Simulation summary

PBEsol on HSE06 geometries gives a Mn-for-Si substitution in zinc-blende SiC (3C, Q = +1, S = 1, pseudo-Td symmetry) (remark: may be spin-contaminated) a total spin population on the C atoms of -0.20 electrons, a total spin population on the Mn atoms of 2.04 electrons and a total spin population on the Si atoms of 0.16 electrons.
r2SCAN on HSE06 geometries gives a C-for-O substitution next to a Sc-for-Hf substitution in monoclinic HfO2 (P21/c) (q = 0, S = 1/2, 3-fold coordinated O site with a mean Hf–O distance of 2.08 Å, approximate C1 symmetry) a total spin population on the C atoms of 0.64 electrons, a total spin population on the Hf atoms of 0.10 electrons, a total spin population on the O atoms of 0.25 electrons and a total spin population on the Sc atoms of 0.01 electrons.